DFT results

Calculations on an O dangling bond with one Ge backbond close to the interface of GeO2 on Ge(110) (1.6 Å from interface 1 on the amorphous GeO2 side) with HSE06 (remark: one site in one model; the defect moves or rebonds away from this site; its rebonding leaves an atom further out short of a bond) yield a net magnetic moment (spin only) in charge state 0 of 1 μB, a shortest interatomic distance from the O atom to a bonded neighbour, Ge, charge state 0 of 1.735 angstrom, an intrinsic atomic orbital (IAO) partial charge of O in charge state 0 of -0.81 e and a peak single-atom spin from Hirshfeld population analysis, on Ge, in the 0 charge state of 0.47 μB. Calculations on interstitial H near the interface of Al2O3 on Ge(001) (6.8 Å into the Ge from interface 2, the lower (001) face of Ge against Al2O3, bonded to 2 Ge at charge +1, bonded to 1 Ge at charge -1) with HSE06 (remark: one site in one model) yield a net magnetic moment (spin only) in charge state -1 of 0.00 μB, a shortest interatomic distance from the H atom to a bonded neighbour, Ge, charge state -1 of 1.671 angstrom and an intrinsic atomic orbital (IAO) partial charge of H in charge state -1 of -0.17 e. Calculations on W on Ga's site with added H near the interface of amorphous SiO2 on amorphous InGaZnO4 (model 2) (1.8 Å from interface 1 on the amorphous InGaZnO4 side) with HSE06 (remark: one site in one model; the passivant doesn't stay bonded at the defect) yield a net magnetic moment (spin only) in charge state +3 of 1 μB and a peak single-atom spin from Hirshfeld population analysis, on In, in the +3 charge state of 0.42 μB. With HSE06, we obtain for substitutional Ga on the Si site near the interface of Si3N4 on the polar faces of GaN (Si3N4/GaN interface #1 (Ga-polar, (0001)), 4.0 Å on the amorphous Si3N4 side, bonded to 4 N) (remark: one site in one model) a net magnetic moment (spin only) in charge state -1 of 0.00 μB, a shortest interatomic distance from the Ga atom to a bonded neighbour, N, charge state -1 of 1.832 angstrom and an intrinsic atomic orbital (IAO) partial charge of Ga in charge state -1 of 0.88 e.